First-principles data

compound	symmetry	functional	remark	direct absorption edge (α = 1 μm⁻¹) [eV]	calculated onset energy in excess of the band gap Eg [eV]	direct absorption edge (α = 10 μm⁻¹) [eV]	α at 589 nm (direct transitions only) [per μm]	ideal solar cell efficiency for a 0.5 μm thick absorber with direct absorption only [%]
columbite-type magnesium niobate	-	r2SCAN shifted to the HSE06 gap	-	5.28	0.08	5.38	0.00	0.0
tetragonal BaSm2Sc2O7 (barium samarium scandium oxide)	P4_2/mnm	r2SCAN shifted to the HSE06 gap	4f levels left out	5.86	0.69	6.25	0.00	0.0
RhPO4	Imma	r2SCAN shifted to the HSE06 gap	-	3.25	0.11	3.80	0.00	2.5
CsKPbCl4	I4mm	r2SCAN+rVV10 shifted to the HSE06 gap	-	3.46	0.00	3.76	0.00	1.4